crystal, space group, system, functional, average outward movement of the atoms coordinating the defect site [Å], max. displacement of host atoms [Å]
InAl2N3, Cm, "neutral In vacancy (site 2 of 2), 36-atom cell", PBE, 0.107, 0.178